DFT results

ordered Sn<sub>0.5</sub>Ge<sub>0.5</sub>O<sub>2</sub> in I-4m2, #119 | G0W0+BSE | n<sub>BSE</sub>(589 nm): 1.938
Ba2 Cl1 H3 in P-3m1, #164 | HSE06+BSE | n<sub>BSE</sub>(589 nm): 2.232
Ge1 Mg1 N2 in R-3m, #166 | HSE06+BSE | n<sub>BSE</sub>(589 nm): 2.498
Ac1 Ca1 Ga1 O4 in I4mm, #107, cell parameters taken from SrAcGaO<sub>4</sub> | HSE06+BSE | n<sub>BSE</sub>(589 nm): 2.129
Li1 Na1 Rb2 Se2 in P-4m2, #115 | G0W0+BSE | n<sub>BSE</sub>(589 nm): 2.078
Be4 C1 N8 Si3 in C2, #5, -1.2% [001] uniaxial strain | HSE06+BSE | n<sub>BSE</sub>(589 nm): 2.176
Bi1 Lu1 O3 in R-3, #148, cell parameters taken from LaBiO<sub>3</sub> | HSE06+BSE | n<sub>BSE</sub>(589 nm): 2.280
RaSrBiAsO6 in R3, on the lattice of BaSrBiAsO6 | HSE06+BSE | n<sub>BSE</sub>(589 nm): 2.419
Al1 N1 in P4<sub>2</sub>/mnm, #136 | HSE06+BSE | n<sub>BSE</sub>(589 nm): 2.239 [measured: Al1 N1 (wurtzite, P63mc): refractive index = 2.1 (at 555 nm, 300 K)]
monoclinic Ba<sub>2</sub>BiTaO<sub>6</sub>, +1% [001] uniaxial strain | HSE06+BSE | n<sub>BSE</sub>(589 nm): 2.460
CsGaS2 in I4/mcm | HSE06+BSE | n<sub>BSE</sub>(589 nm): 2.331
ordered Si<sub>0.5</sub>Sn<sub>0.5</sub>O<sub>2</sub> in P2<sub>1</sub>/c, #14 | HSE06+BSE | n<sub>BSE</sub>(589 nm): 1.944
Al2 B1 Ga1 N4 in I-42m, #121, under 9 GPa | HSE06+BSE | n<sub>BSE</sub>(589 nm): 2.272
MgO in Fm-3m, +1% uniaxial strain along [111] | HSE06+BSE | n<sub>BSE</sub>(589 nm): 1.855 [measured: unstrained MgO (periclase, Fm-3m): refractive index = 1.74 (visible light)]
Ga2 Ge1 Mg1 O6 in R3, #146 | HSE06+BSE | n<sub>BSE</sub>(589 nm): 1.998
Ca1 S1 Se1 Sr1 in R3m, #160 | HSE06+BSE | n<sub>BSE</sub>(589 nm): 2.468